{"compound": "R-3m CdCl2(0001) on R3m InSe(0001)", "method": "r²SCAN+rVV10", "work of separation [J/m²]": 0.227, "shortest interatomic distance across the interface [Å]": 3.82, "interface dipole (ID) [eV]": 0.0105}
{"compound": "hexagonal ZnO(11-20)/layered LiNbO2(0001) interface", "method": "r²SCAN+rVV10 with HSE06 band edges", "band offset VBM(film) − VBM(substrate) [eV]": -2.56, "band offset CBM(film) − CBM(substrate) [eV]": -2.39}
{"compound": "vertical ZrS2/MoSeS heterostructure of monolayers", "method": "r²SCAN+rVV10", "interlayer adhesion energy [meV Å⁻²]": 15.5, "interlayer distance [Å]": 3.34, "interfacial dipole shift [eV]": 0.0261}
{"compound": "Fm-3m Cu(100) on I-42d ZnSnAs2(100)", "method": "r²SCAN+rVV10", "remark": "this method failed a lab check: work of separation", "work of separation [J/m²]": 1.88}
{"compound": "fcc Cu(100)/double perovskite Ca3WO6(001)", "method": "r²SCAN+rVV10 with HSE06 band edges", "remark": "this method failed a lab check: a barrier's change between two metals on one substrate", "electron barrier height [eV]": 0.974, "hole barrier height [eV]": 3.65}
{"compound": "cubic TiW(111) [bcc (111)]/fcc Ag(111) interface", "method": "r²SCAN+rVV10", "work of separation [J/m²]": 2.71, "shortest interatomic distance across the interface [Å]": 2.68, "work function of the film minus that of the substrate [eV]": -1.23}
{"compound": "tetragonal Sr3Ti2O7(001)/cubic CdTe(110) interface", "method": "r²SCAN+rVV10", "work of separation [J/m²]": 0.380, "shortest interatomic distance across the interface [Å]": 2.14, "interface dipole (ID) [eV]": -1.59}
{"compound": "Ge/GaAs0.9375Sb0.0625 interface, (110) orientation, at the in-plane lattice constant of GaAs", "method": "HSE06 + spin-orbit coupling", "remark": "this method failed a lab check: barrier for electrons", "band offset CBM(second layer) − CBM(first layer) [eV]": -0.0283}
{"compound": "cubic SrSe(100)/rhombohedral Bi2Te3(0001) interface", "method": "r²SCAN+rVV10 with HSE06 band edges", "band offset VBM(film) − VBM(substrate) [eV]": 0.136, "band offset CBM(film) − CBM(substrate) [eV]": 2.81}
{"compound": "fcc Al(110)/anti-bixbyite Mg3P2(110) interface", "method": "r²SCAN+rVV10", "shortest interatomic distance across the interface [Å]": 2.35, "interface dipole (ID) [eV]": 0.514}
{"compound": "hexagonal K3Sb(0001)/hexagonal WSe2(0001) interface", "method": "r²SCAN+rVV10 with HSE06 band edges", "band offset VBM(film) − VBM(substrate) [eV]": 0.915, "band offset CBM(film) − CBM(substrate) [eV]": 0.368}
{"compound": "1T'-MoTe2(001)/tetragonal LaOBr(001)", "method": "r²SCAN+rVV10 with HSE06 band edges", "remark": "this method failed a lab check: a barrier's change between two metals on one substrate", "electron barrier height [eV]": 2.02, "hole barrier height [eV]": 3.00}